Simulation summary

monoclinic hafnium oxide (P21/c), S–Y defect pair (S_O–Y_Hf), lowest formation energy configuration for each q / DD-r2SCAN (remark: not checked against measurements) / relaxation volume (charge +3, Fermi level at the valence band top) 17.7 Å³ / relaxation volume (charge +3, Fermi level at the conduction band bottom) 21.5 Å³ / slope of the formation energy with tensile biaxial strain in the (001) plane (charge +3, Fermi level at the valence band top) -315 meV/% / slope of the formation energy with tensile strain under uniaxial stress along [100] (charge +3, Fermi level at the valence band top) -154 meV/%
2H-aluminum nitride, Be–Mg defect pair (Be_Al–Mg_Al), lowest formation energy configuration for each q / DD-r2SCAN (remark: not checked against measurements) / relaxation volume (charge 0) 4.0 Å³ / slope of the formation energy with tensile biaxial strain in the (001) plane (charge 0) -45 meV/% / slope of the formation energy with tensile strain under uniaxial stress along [100] (charge 0, minimum over orientations) -34 meV/% / slope of the formation energy with tensile strain under uniaxial stress along [100] (charge 0, maximum over orientations) 4 meV/%
c-silicon, Se–F defect pair (Se_Si–F_i), lowest formation energy configuration for each q / DD-r2SCAN / relaxation volume (charge 0) 14.9 Å³ / slope of the formation energy with tensile biaxial strain in the (001) plane (charge 0, minimum over orientations) -123 meV/% / slope of the formation energy with tensile biaxial strain in the (001) plane (charge 0, maximum over orientations) -103 meV/% / slope of the formation energy with tensile strain under uniaxial stress along [110] (charge 0, minimum over orientations) -119 meV/% / slope of the formation energy with tensile strain under uniaxial stress along [110] (charge 0, maximum over orientations) 4 meV/%
4H-SiC (P63mc), Ti on Si's site next to interstitial N, in its lowest form at each charge / DFT-HSE06 (remark: not checked against measurements) / relaxation volume (charge -1, Fermi level at the valence band top) 16.6 Å³ / relaxation volume (charge -1, Fermi level at the conduction band bottom) 16.2 Å³ / slope of the formation energy with tensile biaxial strain in the (001) plane (charge -1, Fermi level at the valence band top) -241 meV/% / slope of the formation energy with tensile strain under uniaxial stress along [100] (charge -1, Fermi level at the valence band top, minimum over orientations) -122 meV/% / slope of the formation energy with tensile strain under uniaxial stress along [100] (charge -1, Fermi level at the valence band top, maximum over orientations) -42 meV/%
zincblende gallium arsenide (F-43m), O–Sn defect pair (O_As–Sn_Ga), lowest formation energy configuration for each q / DD-r2SCAN (remark: the pair may not be bound) / relaxation volume (charge +2, Fermi level at the valence band top) 0.4 Å³ / relaxation volume (charge +2, Fermi level at the conduction band bottom) 36.7 Å³ / slope of the formation energy with tensile biaxial strain in the (001) plane (charge +2, Fermi level at the valence band top, minimum over orientations) -5 meV/% / slope of the formation energy with tensile biaxial strain in the (001) plane (charge +2, Fermi level at the valence band top, maximum over orientations) 3 meV/% / slope of the formation energy with tensile strain under uniaxial stress along [110] (charge +2, Fermi level at the valence band top, minimum over orientations) -37 meV/% / slope of the formation energy with tensile strain under uniaxial stress along [110] (charge +2, Fermi level at the valence band top, maximum over orientations) 38 meV/%
diamond-cubic Ge (Fd-3m), Ga on Ge's site next to interstitial H, in its lowest form at each charge / DFT-HSE06 / relaxation volume (charge 0) 11.5 Å³ / slope of the formation energy with tensile biaxial strain in the (001) plane (charge 0) -68 meV/% / slope of the formation energy with tensile strain under uniaxial stress along [110] (charge 0, minimum over orientations) -43 meV/% / slope of the formation energy with tensile strain under uniaxial stress along [110] (charge 0, maximum over orientations) -23 meV/%
α-Al2O3 (R-3c), Hf on Al's site next to interstitial H, in its lowest form at each charge / DFT-r2SCAN (remark: not checked against measurements) / relaxation volume (charge -1, Fermi level at the valence band top) 15.1 Å³ / relaxation volume (charge -1, Fermi level at the conduction band bottom) 7.2 Å³
argutite (germanium dioxide), Nb–vacancy defect pair (Nb_Ge–v_Ge), in the lowest-energy configuration along its migration path / DFT-PBEsol (remark: a rival form or path lies close; not checked against measurements) / relaxation volume (charge -3, Fermi level at the valence band top) 14.7 Å³ / relaxation volume (charge -3, Fermi level at the conduction band bottom) -10.0 Å³
wurtzite gallium nitride, Sc–F defect pair (Sc_Ga–F_i), lowest formation energy configuration for each q / DD-r2SCAN (remark: not checked against measurements) / relaxation volume (charge -1, Fermi level at the valence band top) 13.4 Å³ / relaxation volume (charge -1, Fermi level at the conduction band bottom) 7.4 Å³ / slope of the formation energy with tensile biaxial strain in the (001) plane (charge -1, Fermi level at the valence band top) -265 meV/% / slope of the formation energy with tensile strain under uniaxial stress along [100] (charge -1, Fermi level at the valence band top, minimum over orientations) -92 meV/% / slope of the formation energy with tensile strain under uniaxial stress along [100] (charge -1, Fermi level at the valence band top, maximum over orientations) -82 meV/%
wurtzite zinc oxide, Au interstitial defect (Au_i), in the lowest-energy configuration along its migration path / DFT-r2SCAN (remark: a rival form or path lies close; not checked against measurements) / relaxation volume (charge +1, Fermi level at the valence band top) 22.2 Å³ / relaxation volume (charge +1, Fermi level at the conduction band bottom) 23.9 Å³
monoclinic zirconia, Ti–F defect pair (Ti_Zr–F_i), lowest formation energy configuration for each q / DFT-r2SCAN (remark: not checked against measurements) / relaxation volume (charge -1, Fermi level at the valence band top) -2.2 Å³ / relaxation volume (charge -1, Fermi level at the conduction band bottom) -2.3 Å³ / slope of the formation energy with tensile biaxial strain in the (001) plane (charge -1, Fermi level at the valence band top) 101 meV/% / slope of the formation energy with tensile strain under uniaxial stress along [100] (charge -1, Fermi level at the valence band top) 30 meV/%